At the PBEsol level, an In dopant on an Al site (In_Al) (site 1 of 3) in ordered Ga0.5Al0.5N (Cm) (1 in 9) shows an energy of substitution of 3.39 eV.

According to PBE, the (0001) face of hexagonal close-packed Rh (4.4 Å film) has an avg. NN distance rNN of 2.646 Å, a z_max − z_min of the slab's atomic positions of 2.125 Å and a shortest interatomic distance of 2.646 Å.

At the PBEsol level, Cu2GaBSe4 (I-4) shows a volume of 18.9 A^3/atom.

At the PBE level, the (100) face of Ni3Fe (Pmmn) (6.1 Å film) shows a surface energy of 2.00 J/m^2.

At the PBE level, the (110) surface of Ti2Cd (I4/mmm) (10.1 Å film) shows an E_vac − EF of 3.87 eV.

At the PW91 level, the (11-20) face of ordered Cs0.5Rb0.5H (R-3m) (11.0 Å film) shows a theoretical band gap Eg of 2.05 eV.

At the PBEsol+D3(BJ) level, a freestanding sheet of 14H-CdI2 (P3m1) (3 layers) shows an ionization potential (IP) of 6.17 eV.

At the PBE level, the (10-10) face of CrGeTe2 (P-3m1) (7.2 Å film) shows an E_vac − EF of 4.31 eV.

At the non-SCC DFTB (tight binding) level, a N substitutional (N_C) in cubic diamond (C) (3.12% N) shows a theoretical largest Eg near the Fermi energy of 7.613 eV and a theoretical ε(lowest unoccupied) − ε(highest occupied) of 0.000 eV. Experiment gives undoped C (diamond, Fd-3m) a band gap of 5.47 eV (300 K).

According to r2SCAN+rVV10, a sheet of Hf2SSeTe2 (Cm) (2 layers) (remark: doubtful) has an E_vac − EF of 4.91 eV.

At the TPSS level, the (11-20) surface of GaAlP2 (P3m1) (7.7 Å film) (remark: doubtful: it includes the strain energy of another functional's geometry) shows a surface energy of 0.73 J/m^2.

At the PBEsol level, ordered Ba0.5Sr0.5F2 (P4/nmm) shows a theoretical band gap Eg of 6.62 eV.

At the HSE06 level, the (11-20) face of LaYO3 (P-3m1) (7.5 Å film) shows a CBM depth below vacuum of 1.07 eV.

According to PBEsol, the (111) face of Ni (Fm-3m) (10.2 Å film) (remark: doubtful: it includes the strain energy of another functional's geometry) has a surface energy of 2.31 J/m^2. Measurements on Ni (Fm-3m) find a mean surface energy of 1.73 J/m².

According to HSE06@PBE, a sheet of SnZnS2 has a theoretical largest Eg near the Fermi energy of 2.447 eV and a theoretical ε(lowest unoccupied) − ε(highest occupied) of 2.447 eV.

According to PBEsol, the (11-20) face of greenockite (CdS) (8.3 Å film) has a surface energy of 0.39 J/m^2.

According to LDA, the (100) face of InGaAl2N4 (I-4) (6.8 Å film) has a CBM depth below vacuum of 4.86 eV.

According to LDA, neutral antisite Sb on the Al sublattice (Sb_Al) in InAl2Sb3 (I-4m2) (30-atom cell, from the pure elements) (remark: doubtful: it includes the strain energy of another functional's geometry) has a defect formation energy of 1.35 eV.

At the r²SCAN level, the (001) surface of TaSi2 (I4/mmm) (16.3 Å film) shows an electronic density of states near the Fermi level (within about 0.2 eV) of 0.283 states/eV per atom.

According to revPBE, the (11-20) surface of CdZn3S2Se2 (P3m1) (6.0 Å film) has a CBM depth below vacuum of 3.66 eV.

At the PBE level, the (100) face of LaCu2Sn2 (P4/nmm) (9.0 Å film) shows an E_vac − EF of 4.01 eV.

At the PBE level, ordered Ta0.5Nb0.5P (P-6m2) shows an electronic density of states near the Fermi level (within about 0.4 eV) of 0.237 states/eV per atom.

At the r2SCAN+D3(BJ) level, Sc3InGa2N6 (R3) shows a mh* (harmonic average over directions) of 2.164 m₀, an isotropic shear modulus μ (Hill approximation) of 58.28 GPa, a VRH Young's modulus of 155.5 GPa, a highest Γ-point phonon frequency of the simulation cell of 656.1 1/cm, a mixing energy relative to ScInN2 and ScGaN2 in the P3m1 structure of -10.04 meV per atom and a Poisson's ratio (Voigt–Reuss–Hill average) of 0.334.

According to PET-OMat-S (machine-learned potential), the (0001) surface of Fe3Ni2 (R-3m) (8.1 Å film) has a surface energy of 2.22 J/m^2.